DFT results

Ti₃NbIr₄Co₄ in Imm2 by hybrid DFT (HSE06) (remark: doubtful: it includes the strain energy of another functional's geometry) -> alloy formation enthalpy from the P63/mmc parent compounds NbIrCo and TiIrCo -5.539 meV per atom